Simulation summary

* Co2Cu2Al (I4/mmm): SevenNet-l3i5 (machine-learned potential) (remark: doubtful: it relaxed to a cell whose proportions differ from the given one's by over 8%) formation energy from the elements -0.1 eV/atom
* SnGeTe4 (P-3m1): rev-vdW-DF2 formation energy from the elements -0.1 eV/atom
* NbW (Pm-3m): DFT-PBEsol formation energy from the elements -0.1 eV/atom
* Zn3STe2 (I4/mmm): DFT-PBEsol formation energy from the elements -0.2 eV/atom
* Pt3Ga2Sn2 (Cm): SevenNet-l3i5 (machine-learned potential) formation energy from the elements -0.5 eV/atom
* BaMoSe4 (I41/a): DFT (LDA) (remark: doubtful: it includes the strain energy of another functional's geometry) formation energy from the elements -0.8 eV/atom
* TaNbVSi6 (P2): PET-OMat-S (machine-learned potential) formation energy from the elements -0.5 eV/atom
* MgCdZn2Te4 (Pm): MACE-MPA-0+D3(BJ) (machine-learned potential) formation energy from the elements -0.5 eV/atom
* SnCSi2O8 (Pm): TPSS (remark: doubtful: it includes the strain energy of another functional's geometry) formation energy from the elements -1.6 eV/atom
* In2GaAlSe6 (R3): RPBE formation energy from the elements -0.6 eV/atom
* TaSi7C4Ge4 (P3m1): DFT-PBE (remark: doubtful: it includes the strain energy of another functional's geometry) formation energy from the elements 0.3 eV/atom
* MnFeCoNi (Pmm2): PET-OMat-S (machine-learned potential) formation energy from the elements 0.0 eV/atom
* BaSrSb (Imm2): MACE-MPA-0 (machine-learned potential) formation energy from the elements -0.8 eV/atom
* tungsten mononitride (P63/mmc): PET-MAD-S 1.6 (machine-learned potential) formation energy from the elements -0.3 eV/atom; vs measured: WN (δ, WC-type, P-6m2): formation enthalpy = -24.5 kJ/mol (298 K)
* In6Se5S (Cm): r²SCAN+D4 (remark: doubtful: it includes the strain energy of another functional's geometry) formation energy from the elements -0.7 eV/atom
* Ge2SbInTe5 (P3m1): PET-OMAD-S (machine-learned potential) (remark: doubtful: it includes the strain energy of another functional's geometry) formation energy from the elements -0.1 eV/atom
* Cd5HgTe6 (P3m1): DFT-PBEsol (remark: doubtful: it includes the strain energy of another functional's geometry) formation energy from the elements -0.3 eV/atom
* InGa2Al2As5 (Cm): revTPSS formation energy from the elements -0.3 eV/atom
* Ge3Si3N8 (Cc): DFT-PBE (remark: doubtful: it includes the strain energy of another functional's geometry) formation energy from the elements -0.6 eV/atom
* yttrium monosilicide (Fm-3m): DFT-PBE formation energy from the elements -0.5 eV/atom; vs measured: YSi (Cmcm): formation enthalpy = -135 kJ/mol (298 K)
* Mo3Ru3Ge2Si (P-6): DFT-PBEsol formation energy from the elements -0.2 eV/atom
* ScNb2AsS4 (P-3m1): PET-OMat-S (machine-learned potential) formation energy from the elements -0.8 eV/atom
* Pb2SSe (P4/mmm): optB88-vdW formation energy from the elements -0.7 eV/atom
* PtNi3Si4 (Pm): DFT-PBE (remark: doubtful: it includes the strain energy of another functional's geometry) formation energy from the elements -0.5 eV/atom